{"formula": "B2 RhIn", "case": "Ta_Rh, substituted fraction x = 1/16", "xc": "r2SCAN", "lattice parameter along the a axis [Å]": 3.217, "average bond length at the dopant site (8 nearest neighbors) [Å]": 2.848, "change in cell volume per atom [%]": 1.221}
{"formula": "monoclinic lead zirconium oxide (PbZrO3)", "sg": "P21/c", "case": "F_O (next to 3 Zr), substituted fraction x = 1/24", "xc": "r2SCAN", "lattice parameter along the a axis [Å]": 7.318, "b lattice parameter [Å]": 5.553, "lattice constant c [Å]": 7.621, "average bond length at the dopant site (3 nearest neighbors) [Å]": 2.304, "change in cell volume per atom [%]": 1.915}
{"formula": "tetragonal Mg2GeO4", "sg": "I41/amd", "case": "Ti_Mg, substituted fraction x = 1/8", "xc": "r2SCAN", "lattice parameter along the a axis [Å]": 5.869, "lattice constant c [Å]": 8.306, "average bond length at the dopant site (6 nearest neighbors) [Å]": 2.085, "change in cell volume per atom [%]": 2.179}
{"formula": "Zn2SSe", "sg": "Cm", "xc": "r2SCAN", "lattice parameter along the a axis [Å]": 14.49, "b lattice parameter [Å]": 3.903, "lattice constant c [Å]": 13.51}